DFT results

DFT-HSE06 predicts that thallium yttrium selenide (TlYSe$_2$) (P6$_3$/mmc, no. 194) has a computed E$_g$^dir of 2.84 eV.
DFT-HSE06 gives TlOsP$_2$O$_8$ (P$\bar{3}$, no. 147) a computed E$_g$^dir of 2.45 eV and a calculated density of 5.34 g/cm^3.
r²SCAN+rVV10 predicts that rubidium thallium gold bromide (RbTlAu$_2$Br$_6$) (Cm, no. 8) (nonmagnetic calculation) has a computed E$_g$^dir of 0.59 eV.
DFT-HSE06 predicts that BiB$_2$AsO$_6$ (Pc, no. 7) has a computed E$_g$^dir of 5.38 eV.